B2BaFe2O7 (R32, No. 155) by r2SCAN+U => splitting between the top valence band and the next same-spin band 0.01 eV
La3PtAg2 (Cmmm) by DFT-r2SCAN => L* (CIELAB colour) 77, redness (a*) -8, b* value 6, CIELAB chroma C* 11
BiSc2TaO8 (Cmmm) by DFT-r2SCAN => E_f -2.76 eV/atom
AgPtZn2 (P4/mmm, No. 123) by DFT-r2SCAN => real part of the dielectric function at 633 nm -9.4, imaginary dielectric function ε2(633 nm) 9.7
AsAuO8P2 (C2/m, No. 12) by DFT-r2SCAN => energy separation ΔE to the next valence band 0.09 eV
B6Ba7O18Sn (R-3, No. 148) by DFT-HSE06 => calculated energy band gap 5.43 eV
ClI3U (C2/m, No. 12) by r2SCAN+rVV10 => hole effective mass along a direction 4° from [101] 8.7 m₀, hole effective mass along b 12 m₀, hole band mass in a direction inclined at 25° to [001] 13 m₀
B2Ir3La (P6/mmm, No. 191) by DFT-r2SCAN => spectral position of the reflectivity minimum 430 nm, reflectance at the local minimum of the reflection spectrum 42 %
Li2CeSe2S (Cmmm) by r2SCAN shifted to the HSE06 gap => refractive index na at 589 nm 2.34, refractive index n along [010] at λ = 589 nm 3.48, refractive index along the c axis at 589 nm 3.48
CoGeHo (Pnma, No. 62) by DFT-r2SCAN => G 61.0 GPa, tensile modulus 148 GPa, Poisson's ratio 0.21, crystal density 9.46 g/cm^3, bulk modulus 85.6 GPa, universal elastic anisotropy index 0.37
Br12PY7 (R-3, No. 148) by r2SCAN+rVV10 => volume 29.2 Å3/atom
ZrVAl (Imma) by DFT-r2SCAN => second-order elastic constant C11 162 GPa, second-order elastic constant C12 64.9 GPa, second-order elastic constant C13 82.8 GPa, second-order elastic constant C22 216 GPa, second-order elastic constant C23 74.1 GPa, second-order elastic constant C33 195 GPa